{"compound": "gaseous Mn(dmae)2", "system": "dmae: 2-dimethylaminoethoxo", "method": "PBE0-D3(BJ)", "energy of the quartet relative to the sextet [kJ/mol]": 73.0}